* CaZr(SO4)3 [R3c]: DFT (r2SCAN) shear modulus 18.7 GPa, Young's modulus E 51.7 GPa, Poisson ratio (ν) 0.38, crystallographic density D_x 2.53 g/cm^3, bulk modulus B 71.4 GPa, universal anisotropic index 8.9
* Cs2MnRhH6 [P-3m1]: DFT (r2SCAN) saturation magnetization 0.064 T, spin polarisation at the Fermi level 32 %
* LiNiGa [P63/mmc]: DFT (r2SCAN) Im ε_inter at ħω = 3 eV 11, Im ε_inter at ħω = 5 eV 6.1
* ZrCr5P3 [P21/m]: DFT (r2SCAN) CIE L* 79, color coordinate a* 1, b* 3, CIELAB chroma C* 3
* YAg3Ti4O12 [Im-3]: DFT (r2SCAN) closest Ti–O contact distance 1.96 angstrom, closest Ag–O contact distance 2.21 angstrom, closest Y–O contact distance 2.58 angstrom
* Ir5Al6 [Immm]: DFT (r2SCAN) average Bader volume of Ir 25.5 Å³, average Bader volume of Al 4.9 Å³
* Cs2PaSeI5 [I4mm]: r2SCAN shifted to the HSE06 gap with spin–orbit coupling n_o(589 nm) 2.15, refractive index n_c at 589 nm 2.22
* C7H6N4Zn [C2/c]: r2SCAN with spin–orbit coupling r2SCAN+SOC band gap 4.39 eV
* CsZnMoF6 [Imma]: r2SCAN+U effective density of states in the valence band at 300 K 2.9e+20 cm⁻³, E(VB) − E(VB−1) in the spin channel of the valence-band maximum 0.01 eV, E_VBM − E_VBM(opposite spin) 1.32 eV
* Nb3PdAg [I4mm]: DFT (r2SCAN) mean imaginary part of the interband dielectric function from 800 to 2500 nm 45
* Cr2Co3Zn [P4/mmm]: DFT (r2SCAN) Cr-3d N(E_F) per eV per Cr atom 0.94, Co-3d N(E_F) per eV per Co atom 0.43, Zn-3d N(E_F) per eV per Zn atom 0.021
* VMoB2 [Pmc21]: DFT (r2SCAN) mean imaginary part of the interband dielectric function from 800 to 2500 nm 39